Computed values

At the DFT (LDA) level, the perovskite modification of CaTiO₃ ((111) film at +2% biaxial strain, space group Pc, pseudocubic axes a ≤ b ≤ c, single domain at 0 K and fixed strain) (remark: the same calculation in r2SCAN+rVV10 missed its lab check; the cell is polar, so this may be a frozen ferroelectric's response; r2SCAN+rVV10 missed a lab check of how strain shifts anatase's soft mode; r2SCAN+rVV10 overestimates undoped CaTiO3's permittivity) shows an out-of-plane polarization change ΔP⊥ under a field of 1 MV/cm applied in the softer sense of 20.27 μC cm⁻² and an ESD (1 MV/cm, field normal to film, softer sense) of 7.37 J/cm³. According to r2SCAN-D4//ωB97X-D3(BJ), dissociative electron capture by gaseous SiCl(NCO) to give Si(NCO) + Cl⁻ (remark: not checked against measurements) has a thermodynamic energy threshold E_thr at 0 K of 0.84 eV. At the rev-vdW-DF2 level, MoO₂(acac)* on Mo(321) (acac: acetylacetonate) shows a longest intra-adsorbate C-O bond length of 1.41 angstrom and a carbon–hydrogen bond length in the adsorbate of 1.15 angstrom. According to scalar-relativistic MP2, an isolated pair of neutral Mg and Lu atoms (lowest electronic state found, relative to the separate atoms) (remark: not checked against measurements) has an interaction energy at a separation of 1.2 Å of 48.70 eV, an interaction energy at a separation of 1.3 Å of 33.27 eV, an interaction energy at a separation of 1.4 Å of 23.12 eV, an interaction energy at a separation of 1.5 Å of 16.42 eV, an interaction energy at a separation of 1.6 Å of 11.94 eV and an interaction energy at a separation of 1.8 Å of 6.672 eV.